Computed values

transition-state theory on ωB97M-V//r2SCAN+rVV10 gives the reaction SiMe3(NMe2) → SiMe3* + NMe2* (opening one of the surface's Si-O bonds; SiMe3(NMe2) = (dimethylamino)trimethylsilane) on α-cristobalite SiO₂(101) at a coverage of 4.9 Cl nm⁻² (lateral cell area 1.63 nm², under 10 Pa of gas) (remark: r2SCAN+rVV10 missed its lab check on sticking probabilities; with estimated vibrations) a log10 of the rate constant from the adsorbed state in s⁻¹ at 250 °C of -15.8.

ωB97X-D3(BJ) predicts that gaseous HfCp2Br2 (name: dibromobis(cyclopentadienyl)hafnium) has a q_Hirshfeld(Hf) of 0.48 e, a Hirshfeld fragment charge of each Cp of 0.01 e and a net charge on each Br atom from Hirshfeld population analysis of -0.25 e.